hybrid DFT (HSE06) gives CsNaSn2Sb2 (P3m1) a theoretical band gap of 0.49 eV.